bare (110) face of In0.5Ga0.5As, surface As atom (bonded to 2 Ga and In, and to O of the adsorbate; 0.5 Å below the adsorbate-free surface's top heavy atom) beside reacted H2O2 (split into OH (on As) and OH (on Ga)), adsorbed at an areal density of 0.69/nm² | r2SCAN on r2SCAN+rVV10 geometries (remark: the alloy is an ordered stand-in; other products may be lower) | ground-state Bader charge of As: 0.12 e | Bader charge on As in the core-hole state, including the charge of the hole: 0.05 e
aluminum arsenide (AlAs), aluminum vacancy paired with interstitial hydrogen, charge -2, atom: As with 3 Al at 2.40 to 2.41 Å, 2.3 Å from the defect | r2SCAN meta-GGA | ground-state Bader charge of As: -1.81 e | defect-induced change in the Bader charge on arsenic: 0.18 e
gallium arsenide (GaAs), interstitial platinum, q = 0 | r2SCAN meta-GGA | Bader charge on a single As atom at 4.7 Å from the defect centre: -0.64 e